Compound & Symmetry & Case & Functional & Remark & Result \\
\hline
β-Si3N4(0001) with 6.0 NH2 and 6.0 NH per nm² & - & band of the symmetric Si-C stretch of CH3 bonded to Si (mixed with the rock of CH3 bonded to Si; 2 modes per cell) at the reacting site after the step N-H* + SiMe3(NMe2) → N-SiMe2(NMe2)* + CH4, 1.5 nm² cell & r²SCAN+rVV10 & the product may have lower forms & average length of the stretching bonds 1.871 Å; axial component of the bond's Cartesian interatomic force constant 14.4 eV/Å²; contribution of the assigned motion to the band 23 % \\
pyridine adsorbed on α-cristobalite SiO2(101) with 4.9 F per nm² & - & coverage 0.61 per nm², intact & r²SCAN+rVV10 & - & net QTAIM charge of the adsorbate 0.08 e; ΔE$_{vac}$ on adsorption -1.04 eV \\
monoclinic HfO2 & P21/c & interstitial Mo, in its lowest form at each charge & r2SCAN & the spin is unsure; not checked against measurements & minimum principal component of the elastic dipole tensor for q = 0 (positive = expansive) 12.9 eV; intermediate eigenvalue of the elastic dipole tensor in charge state 0 (positive for lattice expansion) 17.6 eV; largest principal value of the elastic dipole tensor in charge state 0 (positive for lattice expansion) 26.1 eV \\
O interstitial solute at the 86° (8 $\bar{9}$ 1 5)/(4 $\bar{3}$ $\bar{1}$ $\bar{1}$5) asymmetric GB in hcp-Ru & - & site ranked 42 of 143 from the most stable by a learned potential, 0.97 solute atoms per nm² & LAK + Landauer transport & the same calculation in r2SCAN missed its lab check on pure metals' clean boundaries & change in specific resistance relative to the clean grain boundary 0.030 fΩ m²; resistance-area product 0.852 fΩ m²; electron reflection coefficient R (mean), (8 $\bar{9}$ 1 5) side incidence 55.4 %; electron reflection coefficient R (mean), (4 $\bar{3}$ $\bar{1}$ $\bar{1}$5) side incidence 61.3 %; Landauer conductance per unit area 0.6849 ×10¹⁵ S/m² \\
amorphous InGaZnO4 of low density (4.75 g/cm³) & - & Zn atom (bonded to 4 O at 1.90 to 2.07 Å), defect-free, quenched sample 8 & HSE06 on r²SCAN geometries & such values missed their lab check; a learned potential made the glass & ⁶⁷Zn C_Q 21.8 MHz \\
reaction MoCpN(CO)* → MoCpN* + CO* on Mo(110) & - & - & rev-vdW-DF2 & - & Mo-C bond length in the transition state (breaking bond) 2.83 Å; modulus of the imaginary harmonic frequency of the transition structure on a rigid slab 47 1/cm; q$_{ads}$(TS), net Bader charge -1.43 e; zero-point energy correction to the forward activation energy 0.00 eV \\
RhCl(CO)$_2$(a) → Rh(CO)$_2$(a) + Cl(a) on the Rh(111) surface with a preadsorbed oxygen density of 6.0 atoms/nm² & - & 1.01 nm² cell & RPBE//rev-vdW-DF2 & the barrier may be too high, as the path starts above the reactants' lowest state; the layer rearranges into a higher form than its reference, and a lower one may exist & activation energy from the adsorbed reactant 0.77 eV; apparent activation energy relative to the gas-phase reactant -0.26 eV; ΔE$_a$,app (covered − clean), with gas-phase reference states 1.47 eV \\
adsorbed CH$_3$CH$_2$C on Al-terminated θ-CuAl$_2$(001) & - & - & rev-vdW-DF2 & this method missed its lab check & reaction energy of formation from gaseous CH$_4$ and gaseous H$_2$ 2.03 eV \\